First-principles data

Zn3(BO3)(PO4) [Cm] was studied in r2SCAN, where its stiffness matrix element C11 equals 192 GPa, its stiffness matrix element C12 equals 59.9 GPa, its stiffness matrix element C13 equals 87.8 GPa, its stiffness matrix element C22 equals 169 GPa, its stiffness matrix element C23 equals 57.7 GPa and its stiffness matrix element C33 equals 166 GPa.

Within r2SCAN, orthorhombic LaBO3 is found to have a stiffness matrix element C11 of 131 GPa, a stiffness matrix element C12 of 62.5 GPa, a stiffness matrix element C13 of 91.3 GPa, a stiffness matrix element C22 of 251 GPa, a stiffness matrix element C23 of 91.0 GPa and a stiffness matrix element C33 of 178 GPa.

Within r2SCAN, Pd3Zr3Mg2 [P63/mcm, #193] is found to have a stiffness matrix element C11 of 142 GPa, a stiffness matrix element C12 of 124 GPa, a stiffness matrix element C13 of 84.5 GPa, a stiffness matrix element C33 of 155 GPa and a stiffness matrix element C44 of 40.2 GPa.

Within r2SCAN, Y2Ti3Si4 [P21/c] is found to have a stiffness matrix element C46 of -0.5 GPa.

CaH4C4O6 [C2221, #20] was studied in r2SCAN, where its stiffness matrix element C44 equals 27.6 GPa, its stiffness matrix element C55 equals 11.7 GPa and its stiffness matrix element C66 equals 15.4 GPa.

YTa4C4 [I4/m] was studied in r2SCAN, where its stiffness matrix element C16 equals 49.0 GPa.

Cu2La2As3O [P21/m, #11] was studied in r2SCAN, where its stiffness matrix element C46 equals -2.3 GPa.

Within r2SCAN, Ir5Mg2GeB2 [P4/mbm, #127] is found to have a stiffness matrix element C11 of 391 GPa, a stiffness matrix element C12 of 181 GPa, a stiffness matrix element C13 of 145 GPa, a stiffness matrix element C33 of 486 GPa, a stiffness matrix element C44 of 96.7 GPa and a stiffness matrix element C66 of 121 GPa.

Within r²SCAN+rVV10, Sr3GeP4 [Pnma, #62] is found to have a stiffness matrix element C44 of 25.3 GPa, a stiffness matrix element C55 of 21.6 GPa and a stiffness matrix element C66 of 39.0 GPa.

Within r²SCAN+rVV10, SbPO2F6 [P-1, #2] is found to have a stiffness matrix element C45 of 1.6 GPa, a stiffness matrix element C46 of -1.1 GPa and a stiffness matrix element C56 of -0.9 GPa.

C12H17NOZn [P-1, #2] was studied in r²SCAN+rVV10, where its stiffness matrix element C24 equals -0.2 GPa, its stiffness matrix element C25 equals 0.6 GPa, its stiffness matrix element C26 equals 2.2 GPa, its stiffness matrix element C34 equals 0.8 GPa, its stiffness matrix element C35 equals -0.1 GPa and its stiffness matrix element C36 equals 1.6 GPa.

Within r²SCAN+rVV10, Au3Sb2Te2 [P-1, #2] is found to have a stiffness matrix element C24 of -25.9 GPa, a stiffness matrix element C25 of -11.9 GPa, a stiffness matrix element C26 of 1.8 GPa, a stiffness matrix element C34 of -21.1 GPa, a stiffness matrix element C35 of -8.5 GPa and a stiffness matrix element C36 of -4.8 GPa.

Ni3V [Pmmn, #59] was studied in r2SCAN, where its stiffness matrix element C11 equals 426 GPa, its stiffness matrix element C12 equals 135 GPa, its stiffness matrix element C13 equals 156 GPa, its stiffness matrix element C22 equals 419 GPa, its stiffness matrix element C23 equals 168 GPa and its stiffness matrix element C33 equals 397 GPa.

Ni3Ir [Pmmn] was studied in r2SCAN, where its stiffness matrix element C44 equals 91.7 GPa, its stiffness matrix element C55 equals 51.2 GPa and its stiffness matrix element C66 equals 61.0 GPa.

Within r2SCAN, Al2Ag7Sr3 [R-3m, #166] is found to have a stiffness matrix element C11 of 63.7 GPa, a stiffness matrix element C12 of 61.0 GPa, a stiffness matrix element C13 of 47.2 GPa, a stiffness matrix element C33 of 94.2 GPa, a stiffness matrix element C44 of 21.4 GPa and a stiffness matrix element C14 of 6.2 GPa.

Within r2SCAN, ordered Mg0.25Zn0.75O [Pmn21, #31] is found to have a stiffness matrix element C44 of 41.6 GPa, a stiffness matrix element C55 of 41.7 GPa and a stiffness matrix element C66 of 42.6 GPa.

Within r2SCAN, Sn2PtMg [Cmcm, #63] is found to have a stiffness matrix element C44 of 18.1 GPa, a stiffness matrix element C55 of 27.6 GPa and a stiffness matrix element C66 of 2.4 GPa.

Al2Pt8Ni [C2/m, #12] was studied in r2SCAN, where its stiffness matrix element C11 equals 308 GPa, its stiffness matrix element C12 equals 195 GPa, its stiffness matrix element C13 equals 175 GPa, its stiffness matrix element C22 equals 305 GPa, its stiffness matrix element C23 equals 206 GPa and its stiffness matrix element C33 equals 310 GPa.

monoclinic wolframite-type CuWO4 [P2/c] was studied in r2SCAN, where its stiffness matrix element C44 equals 74.5 GPa, its stiffness matrix element C55 equals 62.0 GPa, its stiffness matrix element C66 equals 41.1 GPa, its stiffness matrix element C15 equals 49.1 GPa, its stiffness matrix element C25 equals 27.8 GPa and its stiffness matrix element C35 equals 21.0 GPa.

Within r2SCAN, ZnCuSrF6 [C2, #5] is found to have a stiffness matrix element C46 of 6.5 GPa.

RhNiV6 [Pm-3, #200] was studied in r2SCAN, where its stiffness matrix element C11 equals 406 GPa, its stiffness matrix element C12 equals 132 GPa and its stiffness matrix element C44 equals 88.2 GPa.

Within r2SCAN, Sr2Zn(BO3)2 [C2/m] is found to have a stiffness matrix element C11 of 184 GPa, a stiffness matrix element C12 of 87.4 GPa, a stiffness matrix element C13 of 50.1 GPa, a stiffness matrix element C22 of 297 GPa, a stiffness matrix element C23 of 58.1 GPa and a stiffness matrix element C33 of 150 GPa.

Mg5La6Ca [Cmmm, #65] was studied in r2SCAN, where its stiffness matrix element C44 equals 33.0 GPa, its stiffness matrix element C55 equals 33.8 GPa and its stiffness matrix element C66 equals 7.4 GPa.

Within r²SCAN+U, ZrFe2O5 [Cmcm, #63] is found to have a stiffness matrix element C11 of 268 GPa, a stiffness matrix element C12 of 132 GPa, a stiffness matrix element C13 of 133 GPa, a stiffness matrix element C22 of 269 GPa, a stiffness matrix element C23 of 104 GPa and a stiffness matrix element C33 of 248 GPa.